Q: What does r2SCAN meta-GGA give for S diffusion along the coincidence interface of Rh(111) with N-terminated WC-type TaN(0001) (matched at 16:13 surface cells, rotated by 13.9°, TaN strained by 1.5% and 1.5%) (remark: this method missed its lab check; an idealized interface)?
A: The S_Rh–V_Rh pair migration barrier along [-101] is 1.51 eV and the S_Rh–V_Rh pair migration barrier along [1-21] is 1.51 eV.